Simulation summary

crystal; symmetry; case; theory; result
1T-HfTe2; No. 164; Te-site Sn (SnTe), 1 out of 18; MS0; mean density of states in a window of roughly ±0.4 eV centred on EF 0.334 states/eV per atom
Ru2CoPtAl4; Cmmm; neutral Ru vacancy, 32-atom cell; HSE; "mean density of states in a window of roughly ±0.4 eV centred on EF 0.235 states/eV per atom; DOS spin polarization near EF 8.41 %; total spin magnetic moment of the cell 3.748 μB; maximum site-projected spin moment 1.551 μB"
MoGeSi; P4/nmm; -; HSE; mean density of states in a window of roughly ±0.4 eV centred on EF 0.090 states/eV per atom
orthorhombic YIrSi; No. 62; Y-site Hf (HfY), 6.25% Hf doping; HSE; mean density of states in a window of roughly ±0.4 eV centred on EF 0.228 states/eV per atom
monoclinic YFeRuAsP; No. 5; -; r²SCAN; "mean density of states in a window of roughly ±0.4 eV centred on EF 0.414 states/eV per atom; mixing energy relative to YRu2AsP and YFe2AsP in the I4mm structure 36.37 meV atom⁻¹"
tetragonal Pt9Zn2Sn; No. 123; neutral interstitial C atom (C(i)), 24-atom simulation cell; LDA; mean density of states in a window of roughly ±0.4 eV centred on EF 0.542 states/eV per atom
Ti3Sn; Pm-3m; Zn substituting for Sn, 25% Zn; LDA; mean density of states in a window of roughly ±0.4 eV centred on EF 1.435 states/eV per atom
monoclinic La3Pt4Ge2; No. 12; neutral La-site vacancy (VLa) (site 2 of 2), 27-atom simulation cell; GGA-PBEsol; mean density of states in a window of roughly ±0.4 eV centred on EF 0.679 states/eV per atom